Calculated properties

crystal	symmetry	system	theory	remark	result
initially bare Ge(100), with buckled dimers (p(2×2)), after adsorbing 1.6 N per nm²	-	1.28 nm² cell	rev-vdW-DF2//r2SCAN+rVV10	a rebuilt layer, which a real surface needn't reach; r2SCAN+rVV10 missed its lab check on level shifts	shift of the vacuum level from the unmodified surface (against the potential deep in the slab) -0.01 eV
gas-phase reaction ZnEt2 + HF → ZnEtF + C2H6	-	-	ωB97M(2)//PBE0-D3(BJ)	not checked against measurements; the barrier from the reactants' complex may be much higher	activation enthalpy at 298 K (one step, from separated reactants) 35.0 kJ/mol
gallium nitride (GaN)	-	N_Ga center, net spin 1 μB at charge -1 and 2 μB at charge -2	r²SCAN	the spin is unsure; such barriers missed their lab check, and real ones can be far lower	classical capture barrier from the configuration-coordinate curves (electron capture at charge -1) 0.09 eV; Marcus capture barrier (electron capture at charge -1) 0.09 eV; Marcus capture barrier (hole capture at charge -2) 0.90 eV
amorphous HfO₂ with 10.0 oxygen atoms per nm² of its clean surface exchanged for fluorine at 2 F per O	-	1.20 nm² cell	r2SCAN+rVV10	a rebuilt layer, which a real surface needn't reach; one patch of a glass that a learned potential made; the slab may be too thin	shift of the vacuum level from the unmodified surface (against the potential deep in the slab) 1.83 eV
metathesis reaction MoCl₄ + AlH(CH₃)₂ → MoHCl₃ + Al(CH₃)₂Cl in the gas phase	-	-	ωB97X-D3(BJ)	-	Mo-Cl distance (reacting bond in the first reactant) 2.22 Å; Mo-Cl Mayer bond order (reacting bond in the first reactant) 1.12; Hirshfeld charge on the Mo in the first reactant 0.61 e; Al-H distance (reacting bond in the second reactant) 1.59 Å; Al-H Mayer bond order (reacting bond in the second reactant) 0.94; Hirshfeld charge on the Al in the second reactant 0.55 e
zincblende AlN with 16.7% B cation substitution	-	stress-free, one quasi-random Al40B8N48 cell	HSE06 on r2SCAN+rVV10 geometries	not checked against measurements	energy relative to the wurtzite phase 33.1 meV per formula unit
ZnEt2 adsorbed on TiN(111), with a full layer of NH in the places of the next N	-	coverage 0.68 per nm², intact	rev-vdW-DF2	not checked against measurements; an idealized termination	adsorption energy (negative if bound) -0.50 eV
a-In–Ga–Zn–O with cation ratio In:Ga:Zn = 4:2:3	-	O atom (bonded to 3 In and 1 Zn; 2.62 Å from the defect) at interstitial H (charge -1; as H on metal; nearest metals In at 1.8 Å, In at 2.1 Å, Zn at 2.5 Å, Ga at 2.5 Å and Zn at 3.2 Å)	HSE06 on r2SCAN geometries	such values missed their lab check; a learned potential made the glass; usually not the lowest form at this charge	quadrupole coupling C_Q of ¹⁷O 4.01 MHz
a regular O atom near the interface of amorphous Al2O3 on bixbyite In2O3(001)	-	1.2 Å into the amorphous Al2O3 from interface 1, total charge +1, reaction: O-H → H on another O, sought towards the channel's middle	HSE	one path at one site in one model; the products have a lower arrangement; not checked against measurements	reverse barrier 0.13 eV; reaction energy (final less initial state) 1.07 eV
SiO2 on the polar faces of 4H-SiC	-	Si atom (bonded to 3 O at 1.62 to 1.65 Å; 1.4 Å from the defect's centre; 4.6 Å into the amorphous SiO2 from the interface at the C face (000-1) of 4H-SiC) at an O vacancy (charge 0; 3.8 Å into the amorphous SiO2 from the interface at the C face (000-1) of 4H-SiC) in a stack	HSE06 ΔSCF	atoms' shifts narrowly missed their lab check; one small model of the interface; the frozen core made Si's shifts 12% too large in test molecules; includes this model's interface dipole	core-level Si 2p binding-energy shift (relative to the mean line inside the 4H-SiC without the defect) 2.04 eV
gas-phase reaction Ag(OtBu) → Ag(OH) + Me2C=CH2	-	-	transition-state theory on PBE0-D3(BJ)//ωB97M-V	not checked against measurements	log10 of the high-pressure rate constant in s⁻¹ (200 °C) -8.1; log10 of the high-pressure rate constant in s⁻¹ (300 °C) -4.3; log10 of the high-pressure rate constant in s⁻¹ (400 °C) -1.6
the (010) surface of monoclinic (P21/c) Hf0.5Zr0.5O2	-	with water at a chemical potential of -1.5 eV from a free molecule's energy at 0 K, lowest termination found	r2SCAN+rVV10	this method missed its lab check	surface energy 1.65 J/m²
amorphous SiO₂ film surface with an areal OH density of 4.1/nm²	-	reaction Mo(cht)(CO)3 → Mo(cht)(CO)2* + CO (Mo(cht)(CO)3 = tricarbonyl(cycloheptatriene)molybdenum) at a full inhibitor layer of acetic acid (bound by AcOH + OH* → C2H3O2* + H2O; 3.4 per nm²), 1.45 nm² cell	rev-vdW-DF2//r2SCAN+rVV10	not checked against measurements; a spectator ligand has slipped on or left its metal; one patch of a glass that a learned potential made; the slab has a lower form	reaction energy (from the separated reactants to the adsorbed products) 1.63 eV
SiHCl3 adsorbed on Mo(321)	-	-	r2SCAN+rVV10//rev-vdW-DF2	the same calculation in rev-vdW-DF2 missed its lab check; some starts fell apart, so it may be short-lived	adsorption energy (negative if bound) -0.99 eV; formation energy (against HCl(g), SiH4(g) and H2(g)) -3.53 eV
one Ar atom on free-standing monolayer h-BN with a divacancy	-	in its physisorption well	HSE06-D3(BJ) on r2SCAN+rVV10 geometries	-	calculated gap between the filled and empty levels at Γ (in a periodic sheet of 70 atoms) 3.53 eV
parallel-stacked bilayer H-MoTe₂ (AbA BcB)	-	at -4% biaxial strain, sites lettered from the bottom, anions in capitals	optB86b-vdW	not checked against measurements	electrostatic potential step (vacuum above minus below) -34.0 mV; interlayer shear mode of rigid layers 14.7 cm-1; interlayer breathing mode of rigid layers 23.8 cm-1; splitting of the top two valence bands at K 41 meV; mean electrostatic potential at the upper layer's atoms minus the lower's -30.3 mV
a-In–Ga–Zn–O with cation ratio In:Ga:Zn = 1:2:1	-	Zn atom (neighbours O at 1.90, 1.95, 2.06 and 2.08 Å; nearest metal Ga at 2.73 Å), defect-free, quenched sample 4	r²SCAN	not checked against measurements; a learned potential made the glass	initial-state Zn 1s binding-energy shift (relative to its element's mean in the defect-free film) 0.16 eV
gaseous MoHI3	-	-	PBE0-D3(BJ)	-	Mo-H distance (centre to ligand) 1.650 Å; Mo-I distance (centre to ligand) 2.563 Å; intrinsic atomic orbital charge on the central Mo 0.67 e; Bader charge on the central Mo 1.26 e
an O vacancy holding one H in amorphous In-Ga-Zn oxide (In:Ga:Zn = 2:1:3)	-	charge +1, with H bonded to Zn at 1.74 Å, Zn at 1.76 Å, In at 2.27 Å, and 2.72 Å from the nearest O	r²SCAN	a learned potential made the glass; this method's wavenumbers just missed their lab check	highest harmonic wavenumber of H 1373 cm-1; Bader charge of H -0.49 e
CH₃C(CH₂)OH adsorbed on the Al/Co-terminated CoAl(110) surface	-	-	rev-vdW-DF2	-	C-O bond length within the adsorbate 1.47 Å
gas-phase reaction TiCp2Cl2 + H2 → TiCp2HCl + HCl	-	-	CCSD(T)//PBE0-D3(BJ)	not checked against measurements	reaction enthalpy at 298 K 106.0 kJ/mol
isolated neutral Sr–Rh diatomic system	-	lowest electronic state found	scalar-relativistic r2SCAN	-	energy of the next electron configuration found above the lowest (0.3 Å apart) 0.52 eV; energy of the next electron configuration found above the lowest (0.35 Å apart) 1 eV; energy of the next electron configuration found above the lowest (0.4 Å apart) 0.74 eV; energy of the next electron configuration found above the lowest (0.45 Å apart) 0.87 eV; energy of the next electron configuration found above the lowest (0.5 Å apart) 0.46 eV; energy of the next electron configuration found above the lowest (0.6 Å apart) 0.89 eV
wurtzite BeO	P63mc	P on Be's site	DD-RSH-CAM	-	highest stable charge 3 e; lowest stable charge -3 e
ruthenium silicide (RuSi)	Pm-3m, no. 221	Hᵢ center, under 1 bar of H2, if no compound forms	PBEsol on rescaled r2SCAN geometries	not checked against measurements	log10 of the solubility in H atoms per host atom (100 °C) -25.3; log10 of the solubility in H atoms per host atom (400 °C) -15.2; log10 of the solubility in H atoms per host atom (800 °C) -10.6